monoclinic intermetallic Cu₈Au₃ [C2/m, No. 12]; DFT-r2SCAN; mean Bader charge (Cu): 0.21 e; mean Bader charge (Au): -0.56 e
tetragonal CuAlAsO [P4/nmm, No. 129]; DFT-r2SCAN; mean Bader charge (Cu): 0.17 e; mean Bader charge (Al): 2.30 e; mean Bader charge (As): -0.69 e; mean Bader charge (O): -1.78 e
BaCuCrS3 [Cmcm]; DFT-r2SCAN; mean Bader charge (Ba): 1.46 e; mean Bader charge (Cu): 0.49 e; mean Bader charge (Cr): 1.40 e; mean Bader charge (S): -1.12 e
triclinic NaTiVTe₄ (sodium titanium vanadium telluride) [P1, No. 1]; r²SCAN+rVV10; mean Bader charge (Na): 0.85 e; mean Bader charge (Ti): 1.50 e; mean Bader charge (V): 1.14 e; mean Bader charge (Te): -0.87 e